Pt9Sn2Sb [P4/mmm], neutral Sn interstitial, 24-atom cell, from the pure elements by PET-OMat-S (machine-learned potential) → E_f 6.97 eV
Pb3Cd3S5Se [P1], neutral Cd-on-Pb antisite (site 2 of 3), 24-atom cell, from the pure elements by PBEsol → E_f 0.13 eV
Ti5Al2C2N [R-3m], neutral N vacancy, 40-atom cell, from the pure elements by r2SCAN+D3(BJ)-ATM → E_f 5.10 eV
RhZnSb [F-43m], neutral missing Rh atom, 24-atom cell, from the pure elements by optB88-vdW (remark: doubtful: it includes the strain energy of another functional's geometry) → E_f 0.62 eV
NbPt6Sn [P4/mmm], neutral H interstitial, 32-atom cell, from the pure elements by r2SCAN → E_f 1.04 eV
Mg2TaPd9 [P4/mmm], neutral missing Pd atom (site 4 of 4), 24-atom cell, from the pure elements by r2SCAN-L (remark: doubtful: it includes the strain energy of another functional's geometry) → E_f 1.63 eV
Ba4SiGe [R-3m], neutral missing Ge atom, 24-atom cell, from the pure elements by r2SCAN → E_f 2.03 eV
IrPt4Pd3 [C2/m], neutral missing Pd atom (next to 4 Pd and 8 Pt), 32-atom cell, from the pure elements by r2SCAN+D3(BJ)+SOC (remark: doubtful: it includes the strain energy of another functional's geometry) → E_f 1.44 eV
Li3Tl [Fm-3m], neutral Li vacancy (next to 4 Li and 4 Tl), 32-atom cell, Li-rich by r2SCAN → E_f 0.98 eV
Ta8Nb5 [P-1], neutral Nb-on-Ta antisite defect (site 4 of 4), 26-atom cell, Ta-rich by r2SCAN+D3(BJ) (remark: doubtful: it includes the strain energy of another functional's geometry) → E_f -0.01 eV
Pd2F5 [P-1], neutral missing F atom (site 5 of 5), 28-atom cell, F-rich by PBEsol → E_f 2.74 eV
Au5Cu4Al [P4/mmm], neutral Au-on-Cu antisite defect (next to 1 Al, 8 Au and 5 Cu), 40-atom cell, from the pure elements by PBEsol → E_f 0.19 eV
ScTiSnN [P-3m1], neutral Sn-on-Ti antisite defect, 32-atom cell, from the pure elements by SevenNet-0 (machine-learned potential) → E_f 3.40 eV
ZnAl4GeN6 [Cm], neutral Zn-on-Al antisite defect (site 2 of 2), 36-atom cell, from the pure elements by HSE06 (remark: doubtful: it includes the strain energy of another functional's geometry) → E_f 5.12 eV
CrAl2 [Cmcm], neutral missing Al atom (next to 10 Al and 4 Cr), 48-atom cell, Cr-rich by r2SCAN → E_f 0.65 eV
Mg2CdZnS4 [P3m1], neutral missing Zn atom (site 2 of 2), 48-atom cell, from the pure elements by PET-OMat-S (machine-learned potential) → E_f 3.76 eV